Calculated properties

When Ca/Ta co-doped rocksalt AlN with 4.17% Ca and 2.08% Ta on the cation sites (cell and ions relaxed to zero stress, single Al45Ca2TaN48 SQS cell) is calculated with r2SCAN+rVV10, the effective coordination number of nitrogen is 5.9 and the average length of bonds to N is 2.035 angstrom.
When (Zn, Hf)-codoped w-GaN with Zn on 4.17% and Hf on 4.17% of cation sites (cell and ions relaxed to zero stress, single Ga44Zn2Hf2N48 SQS cell) is calculated with r2SCAN+rVV10, the effective coordination number of nitrogen is 4.0 and the average length of bonds to N is 1.952 angstrom.
When layered hexagonal (held flat) Al0.75Sc0.25N with La on 16.7% of the cation sites (clamped to the wurtzite phase's (0001) plane at -2% biaxial strain, one quasi-random Al28Sc12La8N48 cell) is calculated with r2SCAN+rVV10, the effective coordination number of nitrogen is 3.0 and the average length of bonds to N is 1.904 angstrom.
We ran r2SCAN+rVV10 on wurtzite Al0.75Sc0.25N alloyed with B at 12.5% of the cation sites (cell and ions relaxed to zero stress, single Al30Sc12B6N48 SQS cell) and found that its effective coordination number of nitrogen is 3.0 and its average length of bonds to N is 1.804 angstrom.
When layered hexagonal Al0.75Sc0.25N, held flat, with Si substituted on 18.8% of cation sites and 6.25% of cation sites left vacant for charge compensation (cell and ions relaxed to zero stress, single Al24Sc12Si9N48 SQS cell) is calculated with r2SCAN+rVV10, the effective coordination number of nitrogen is 3.9 and the average length of bonds to N is 1.933 angstrom.
We ran r2SCAN+rVV10 on ZB Al0.67Sc0.33N:Be,O (8.33% of cations replaced by Be, 8.33% of anions by O) (cell and ions relaxed to zero stress, single Al28Sc16Be4N44O4 SQS cell) and found that its effective coordination number of nitrogen is 3.7, its average length of bonds to N is 1.924 angstrom, its effective coordination number of oxygen is 2.5 and its average length of bonds to O is 1.816 angstrom.
When h-BN-like Al0.67Sc0.33N with 16.7% La substitution on the cation sublattice, layers constrained to be planar (cell and ions relaxed to zero stress, single Al24Sc16La8N48 SQS cell) is calculated with r2SCAN+rVV10, the effective coordination number of nitrogen is 3.7 and the average length of bonds to N is 2.037 angstrom.
We ran r2SCAN+rVV10 on the zinc-blende phase of Al0.75Sc0.25N in which calcium substitution for 6.25% of the cations is compensated by vacancies on 2.08% of the nitrogen sublattice (cell and ions relaxed to zero stress, single Al33Sc12Ca3N47 SQS cell) and found that its effective coordination number of nitrogen is 3.8 and its average length of bonds to N is 1.945 angstrom.
When Ca/Ti co-doped rocksalt AlN with 4.17% Ca and 4.17% Ti on the cation sites (cell and ions relaxed to zero stress, single Al44Ca2Ti2N48 SQS cell) is calculated with r2SCAN+rVV10, the effective coordination number of nitrogen is 5.9 and the average length of bonds to N is 2.035 angstrom.
When rock salt AlN with Zn on 4.17% of the cation sites and Ti on 4.17% of the cation sites (stress-free, one quasi-random Al44Zn2Ti2N48 cell) is calculated with r2SCAN+rVV10, the effective coordination number of nitrogen is 5.9 and the average length of bonds to N is 2.027 angstrom.
When AlN in the flat-layer P6_3/mmc-type hexagonal structure (planarity imposed), with Mg on 25% and Ta on 12.5% of cation sites (epitaxial constraint: wurtzite-phase (0001), biaxial strain +1%, single quasirandom configuration, Al30Mg12Ta6N48) is calculated with r2SCAN+rVV10, the effective coordination number of nitrogen is 3.9 and the average length of bonds to N is 1.913 angstrom.
We ran r2SCAN+rVV10 on Ca+Ta co-substituted GaN in the zinc blende structure (cation site fractions: Ca 33.3%, Ta 16.7%) (cell and ions relaxed to zero stress, single Ga24Ca16Ta8N48 SQS cell) and found that its effective coordination number of nitrogen is 3.1 and its average length of bonds to N is 1.993 angstrom.
We ran r2SCAN+rVV10 on wurtzite Al0.67Sc0.33N with Mg on 12.5% of the cation sites and compensating vacancies on 4.17% of the N sites (cell and ions relaxed to zero stress, single Al26Sc16Mg6N46 SQS cell) and found that its effective coordination number of nitrogen is 3.8 and its average length of bonds to N is 1.962 angstrom.
We ran r2SCAN+rVV10 on wurtzite Al0.75Sc0.25N with Zn on 8.33% of the cation sites and O on 8.33% of the anion sites (stress-free, one quasi-random Al32Sc12Zn4N44O4 cell) and found that its effective coordination number of nitrogen is 3.8, its average length of bonds to N is 1.930 angstrom, its effective coordination number of oxygen is 3.4 and its average length of bonds to O is 1.964 angstrom.
We ran r2SCAN+rVV10 on h-BN-like Al0.67Sc0.33N with 16.7% La substitution on the cation sublattice, layers constrained to be planar (epitaxial constraint: wurtzite-phase (0001), biaxial strain +1%, single quasirandom configuration, Al24Sc16La8N48) and found that its effective coordination number of nitrogen is 3.3 and its average length of bonds to N is 1.972 angstrom.
When tetragonal P42/nmc ZrO2 co-doped with Ta on 3.12% of cation sites and N on 1.56% of anion sites (cell and ions relaxed to zero stress, single Zr31TaO63N SQS cell) is calculated with r2SCAN+rVV10, the effective coordination number of nitrogen is 2.8 and the average length of bonds to N is 2.052 angstrom.